FeGaNi2 (P4/mmm, no. 123), at a pressure of 2.5 GPa
functional: DFT (PBEsol)
change in volume: -1.238 %

Hg3Pb2S4Se (R3m, no. 160), in the Pb2Cd3S4Se lattice
functional: r2SCAN meta-GGA
mean distance to the nearest neighbour: 2.641 Å
mean distance from the Hg site to its 4 nearest neighbours: 2.589 Å